## Y2Ir3Al9 in Cmcm, No. 63
r²SCAN results
magnetic moment: 0.00 μB/atom

## La3H7 in P-3m1, No. 164
r2SCAN+rVV10 results
magnetic moment: 0.00 μB/atom

## YMgCI in P-3m1
HSE06+D3 results
magnetic moment: 0.00 μB/atom

## SmAuAs2 in P4/nmm, No. 129
r2SCAN+rVV10 results
remark: 4f moments left out
magnetic moment: 0.00 μB/atom